The nitrogen interstitial in rhombohedral bismuth triselenide was studied in hybrid DFT (HSE06), where its nearest-neighbor N-Se distance (charge state +3) equals 1.66 angstrom, its nearest-neighbor N-Se distance (charge state +2) equals 1.71 angstrom and its nearest-neighbor N-Se distance (charge state -1) equals 1.86 angstrom.